DFT results

SiBrI_ad → SiI_ad + Br_ad on the (010) facet of ScSi terminated by both Sc and Si (axis lengths c < a < b) by harmonic transition-state theory on RPBE//rev-vdW-DF2 (remark: no saddle was found on the path; further bonds break past the saddle) → log10 of the forward rate constant in s⁻¹ (200 °C) 11.7, log10 of the forward rate constant in s⁻¹ (300 °C) 12.0, log10 of the forward rate constant in s⁻¹ (400 °C) 12.3, log10 of the backward rate constant in s⁻¹ (300 °C, per site at unit coverages) -1.4
the reaction RhCp(CO)* → Rh(CO)* + (Cp)* on Rh(100) by harmonic transition-state theory on RPBE//rev-vdW-DF2 (remark: a ligand is bound by another atom than usual; an adsorbate's ring lies on the surface, and has nearly left its metal) → log10 of the forward rate constant in s⁻¹ (200 °C) 8.4, log10 of the forward rate constant in s⁻¹ (300 °C) 9.2, log10 of the forward rate constant in s⁻¹ (400 °C) 9.9
bond-breaking step CH3CH2I* → CH2CH2I* + hydrogen adatom on molybdenum (110) with a preadsorbed CO density of 10.7 nm⁻², 1.12 nm² cell by harmonic transition-state theory on rev-vdW-DF2 (remark: this method missed its lab check on clean surfaces' barriers; the barrier may be too high, as the path starts above the reactants' lowest state; further bonds break past the saddle) → log10 of the forward rate constant in s⁻¹ (200 °C) 1.5, log10 of the forward rate constant in s⁻¹ (300 °C) 3.4, log10 of the forward rate constant in s⁻¹ (400 °C) 4.7, log10 of the backward rate constant in s⁻¹ (300 °C, per site at unit coverages) 11.1, log10 of the reaction probability per collision from the gas (300 °C, if the layer doesn't block it) -10.3
the reaction CO2* → CO* + O* on Ir(211) precovered with 5.5 O per nm², 1.09 nm² cell by harmonic transition-state theory on r2SCAN+rVV10//rev-vdW-DF2 (remark: the same calculation in rev-vdW-DF2 missed its lab check on clean surfaces' barriers) → log10 of the forward rate constant in s⁻¹ (200 °C) 3.3, log10 of the forward rate constant in s⁻¹ (300 °C) 4.5, log10 of the forward rate constant in s⁻¹ (400 °C) 5.4, log10 of the backward rate constant in s⁻¹ (300 °C, per site at unit coverages) 5.6, log10 of the reaction probability per collision from the gas (300 °C, if the layer doesn't block it) -6.4
bond-breaking step RuO4* → RuO3* + oxygen adatom on ruthenium (10-15) with a preadsorbed CO density of 8.9 nm⁻², 1.35 nm² cell by harmonic transition-state theory on optB88-vdW//rev-vdW-DF2 (remark: the same calculation in rev-vdW-DF2 missed its lab check on clean surfaces' barriers; the layer rearranges into a higher form than its reference, and a lower one may exist; the barrier may be too high, as the path starts above the reactants' lowest state; the search may have missed a lower arrangement of the layer; the saddle is mainly another motion than the bond's breaking; may be too fast, as any rise to the separated fragments isn't counted) → log10 of the forward rate constant in s⁻¹ (200 °C) 7.1, log10 of the forward rate constant in s⁻¹ (300 °C) 8.1, log10 of the forward rate constant in s⁻¹ (400 °C) 8.8
reaction MoH2Cp2* → MoHCp2* + H* on Si-terminated tetragonal MoSi2(112) precovered with 4.8 I per nm², 1.65 nm² cell by harmonic transition-state theory on optB88-vdW//rev-vdW-DF2 (remark: the same calculation in rev-vdW-DF2 missed its lab check on clean surfaces' barriers; the surface itself rearranges; the layer rearranges into a higher form than its reference, and a lower one may exist; may be too fast, as any rise to the separated fragments isn't counted) → log10 of the forward rate constant in s⁻¹ (200 °C) 7.2, log10 of the forward rate constant in s⁻¹ (300 °C) 8.1, log10 of the forward rate constant in s⁻¹ (400 °C) 8.8
CHCNH2* → CHCNH* + H*, Al/Cu-terminated η2-CuAl(001), axes b < c < a by harmonic transition-state theory on RPBE//rev-vdW-DF2 → log10 of the forward rate constant in s⁻¹ (200 °C) -3.2, log10 of the forward rate constant in s⁻¹ (300 °C) -0.4, log10 of the forward rate constant in s⁻¹ (400 °C) 1.6, log10 of the backward rate constant in s⁻¹ (300 °C, per site at unit coverages) -0.8, log10 of the reaction probability per collision from the gas (300 °C) -2.0
reaction AlI* + H* → Al* + HI* on Al/Cu-terminated θ-CuAl2(101) by harmonic transition-state theory on optB88-vdW//rev-vdW-DF2 (remark: the same calculation in rev-vdW-DF2 missed its lab check on barriers; only an estimate, as no saddle converged) → log10 of the forward rate constant in s⁻¹ (200 °C, per site at unit coverages) -5.5, log10 of the forward rate constant in s⁻¹ (300 °C, per site at unit coverages) -2.1, log10 of the forward rate constant in s⁻¹ (400 °C, per site at unit coverages) 0.2, log10 of the backward rate constant in s⁻¹ (300 °C, per site at unit coverages) 10.2
reaction ZrI2* → ZrI* + I* on Al-terminated D023-ZrAl3(110) by harmonic transition-state theory on r2SCAN+rVV10//rev-vdW-DF2 (remark: the same calculation in rev-vdW-DF2 missed its lab check on barriers) → log10 of the forward rate constant in s⁻¹ (200 °C) 4.6, log10 of the forward rate constant in s⁻¹ (300 °C) 5.9, log10 of the forward rate constant in s⁻¹ (400 °C) 6.8, log10 of the backward rate constant in s⁻¹ (300 °C, per site at unit coverages) 7.2
reaction SiH3N(CH3)2* → N(CH3)2* + SiH3* on Ni/Si-terminated NiSi(111) precovered with 1.9 dmap per nm², 1.54 nm² cell, dmap: 1-dimethylamino-2-propoxide by harmonic transition-state theory on rev-vdW-DF2 (remark: this method missed its lab check on clean surfaces' barriers; an adsorbed state may be short-lived; the layer has a lower arrangement that the search missed; may be too fast, as any rise to the separated fragments isn't counted) → log10 of the forward rate constant in s⁻¹ (200 °C) 9.4, log10 of the forward rate constant in s⁻¹ (300 °C) 10.0, log10 of the forward rate constant in s⁻¹ (400 °C) 10.5
Ni(CH2CHCH2)2* → Ni(CH2CHCH2)(CH2CHCH)* + H* over Si-terminated NiSi2(111) in the presence of 5.2 CH2CHCH2 per nm², 1.15 nm² cell by harmonic transition-state theory on r2SCAN+rVV10//rev-vdW-DF2 (remark: the same calculation in rev-vdW-DF2 missed its lab check on clean surfaces' barriers; the surface itself rearranges; it may split as it lands; the layer has a lower arrangement that the search missed; the layer rearranges into a higher form than its reference, and a lower one may exist; the search may have missed a lower arrangement of the layer; may be too fast, as any rise to the separated fragments isn't counted) → log10 of the forward rate constant in s⁻¹ (200 °C) -6.0, log10 of the forward rate constant in s⁻¹ (300 °C) -3.2, log10 of the forward rate constant in s⁻¹ (400 °C) -1.2